Relaxed structures from a DFT study of Sn at the Σ9 (221)[1-10] symmetric tilt grain boundary in fcc Rh

They can include metastable forms and reference structures, such as a clean host or a free molecule. Learned potentials proposed many of the starting structures, and made any amorphous part.

A bicrystal and its third vector (Rh151Sn), relaxed in r2SCAN:
152
Lattice="5.3749 8.0623 0.0072 -5.3749 8.0623 0.0073 -0.0001 0.0221 24.652" pbc="T T T"
Rh 0.671 2.045 0.545
Rh -2.016 10.11 0.543
Rh 0.671 10.107 0.545
Rh 3.358 10.106 0.547
Rh -0.674 4.204 1.093
Rh 2.015 4.206 1.101
Rh -0.673 12.268 1.101
Rh 2.016 12.267 1.101
Rh -2.017 6.542 1.674
Rh 0.67 6.544 1.683
Rh 3.358 6.541 1.68
Rh 0.671 14.606 1.683
Rh -3.361 8.726 2.37
Rh -0.672 8.726 2.362
Rh 2.015 8.726 2.368
Rh 4.701 8.726 2.368
Rh 0.671 2.913 3.013
Rh -2.017 10.971 3.019
Rh 0.671 10.975 3.013
Rh 3.358 10.976 3.014
Rh -3.36 5.163 3.599
Rh -0.673 5.163 3.599
Rh 2.012 5.165 3.603
Rh -0.671 13.227 3.603
Rh -4.703 7.386 4.237
Rh -2.017 7.385 4.237
Rh 0.67 7.386 4.244
Rh 3.358 7.388 4.246
Rh -0.676 1.567 4.9
Rh -3.363 9.622 4.909
Rh -0.67 9.622 4.902
Rh 2.018 9.629 4.907
Rh -2.017 3.83 5.51
Rh 0.669 3.828 5.518
Rh -2.017 11.887 5.494
Rh 0.673 11.89 5.518
Rh -3.359 6.046 6.146
Rh -0.674 6.046 6.146
Rh 2.013 6.048 6.15
Rh -0.671 14.111 6.15
Rh -4.695 8.272 6.778
Rh -2.017 8.264 6.788
Rh 0.662 8.272 6.771
Rh 3.358 8.265 6.793
Rh -0.673 2.463 7.394
Rh -3.361 10.521 7.395
Rh -0.672 10.521 7.388
Rh 2.015 10.525 7.402
Rh -2.016 12.758 8.003
Rh -2.017 4.711 8.054
Rh 0.674 4.71 8.056
Rh 0.668 12.772 8.056
Rh -3.358 6.928 8.693
Rh -0.675 6.928 8.693
Rh 2.003 6.938 8.707
Rh -0.661 15 8.707
Rh 0.662 1.1 9.294
Rh -2.016 9.182 9.295
Rh 0.68 9.163 9.294
Rh 3.358 9.177 9.301
Rh 1.982 3.333 9.907
Rh -0.675 3.369 9.929
Rh -0.64 11.395 9.907
Rh 2.017 11.432 9.937
Rh 0.623 5.548 10.65
Sn 3.358 5.487 10.674
Rh -2.016 5.55 10.651
Rh 0.719 13.61 10.65
Rh -3.362 7.91 11.201
Rh -0.67 7.91 11.201
Rh 2.009 7.949 11.242
Rh 4.709 7.949 11.234
Rh 0.677 2.021 11.787
Rh -2.016 10.087 11.78
Rh 0.666 10.083 11.787
Rh 3.359 10.101 11.782
Rh -3.359 6.069 12.884
Rh -0.675 6.069 12.884
Rh 1.99 6.079 12.913
Rh -0.649 14.142 12.913
Rh -2.017 3.902 13.437
Rh 0.67 3.899 13.44
Rh 0.671 11.961 13.44
Rh -2.017 11.948 13.487
Rh -0.673 1.562 14.016
Rh -3.356 9.634 14.033
Rh -0.677 9.634 14.025
Rh 2.015 9.625 14.024
Rh -2.017 7.449 14.707
Rh 3.358 7.441 14.703
Rh -4.691 7.455 14.722
Rh 0.658 7.455 14.729
Rh -3.361 5.194 15.351
Rh -0.672 5.194 15.351
Rh 2.015 5.191 15.366
Rh -0.674 13.253 15.366
Rh 0.669 2.945 15.952
Rh -2.017 11.003 15.971
Rh 0.672 11.007 15.952
Rh 3.358 11.005 15.95
Rh -3.361 8.784 16.605
Rh -0.672 8.784 16.598
Rh 2.015 8.785 16.597
Rh 4.701 8.785 16.597
Rh -2.017 6.541 17.246
Rh 3.358 6.54 17.244
Rh 0.669 6.542 17.257
Rh 0.672 14.604 17.257
Rh -0.673 4.28 17.858
Rh 2.013 4.279 17.873
Rh -0.672 12.342 17.873
Rh 2.015 12.342 17.865
Rh 0.671 2.063 18.5
Rh -2.017 10.124 18.501
Rh 0.671 10.125 18.5
Rh 3.358 10.125 18.498
Rh -3.36 7.908 19.127
Rh -0.673 7.908 19.127
Rh 2.015 7.906 19.131
Rh 4.702 7.906 19.124
Rh -2.017 5.645 19.737
Rh 0.669 5.644 19.746
Rh 3.358 5.643 19.739
Rh 0.672 13.707 19.746
Rh -0.673 3.403 20.396
Rh 2.014 3.402 20.407
Rh -0.672 11.464 20.407
Rh 2.015 11.465 20.404
Rh 0.669 1.181 21.045
Rh -2.017 9.242 21.047
Rh 0.672 9.243 21.045
Rh 3.358 9.242 21.043
Rh -3.36 6.991 21.63
Rh -0.673 6.991 21.63
Rh 2.014 6.992 21.635
Rh -0.672 15.054 21.635
Rh -2.017 4.742 22.276
Rh 0.67 4.742 22.284
Rh -2.017 12.805 22.284
Rh 0.672 12.804 22.284
Rh -0.674 2.56 22.962
Rh -3.362 10.62 22.976
Rh -0.671 10.62 22.969
Rh 2.015 10.622 22.97
Rh 0.672 8.283 23.546
Rh 3.358 8.28 23.548
Rh -4.705 8.283 23.553
Rh -2.017 8.28 23.553
Rh -3.362 6.122 24.099
Rh -0.672 6.122 24.099
Rh 2.015 6.122 24.106
Rh -0.674 14.184 24.106

A bicrystal and its third vector (Rh37Sn), relaxed in r2SCAN:
38
Lattice="2.6874 0 0 0 8.0623 0.0022 0.0002 0.0067 24.7616" pbc="T T T"
Rh 0.671 2.051 0.538
Rh 2.015 4.208 1.091
Rh 0.671 6.542 1.682
Rh 2.015 0.668 2.353
Rh 0.671 2.911 3.012
Rh 2.015 5.163 3.599
Rh 0.671 7.384 4.234
Rh 2.015 1.556 4.894
Rh 0.671 3.821 5.499
Rh 2.015 6.051 6.146
Rh 0.671 0.21 6.764
Rh 2.015 2.44 7.396
Rh 0.671 4.698 7.999
Rh 2.015 6.937 8.731
Rh 0.671 1.087 9.318
Rh 2.015 3.333 9.91
Sn 0.671 5.52 10.719
Rh 2.015 8.005 11.32
Rh 0.671 2.108 11.837
Rh 2.015 6.039 12.989
Rh 0.672 3.846 13.611
Rh 2.015 1.514 14.079
Rh 0.672 7.415 14.821
Rh 2.015 5.161 15.475
Rh 0.672 2.898 16.068
Rh 2.015 0.684 16.697
Rh 0.671 6.51 17.361
Rh 2.015 4.245 17.976
Rh 0.671 2.025 18.6
Rh 2.015 7.873 19.239
Rh 0.671 5.61 19.853
Rh 2.015 3.37 20.512
Rh 0.671 1.15 21.149
Rh 2.015 6.964 21.741
Rh 0.671 4.716 22.391
Rh 2.015 2.529 23.071
Rh 0.671 0.192 23.655
Rh 2.015 6.097 24.212
